DFT results

1. gaseous [MnBr2]2: PBE0-D3(BJ) (remark: a ground state's spin is unsure) shortest Mn-Br distance (centre to ligand) 2.326 Å, longest Mn-Br distance (centre to ligand) 2.508 Å, intrinsic atomic orbital charge on the central Mn 1.20 e, Bader charge on the central Mn 1.27 e, distance between the two central atoms 3.261 Å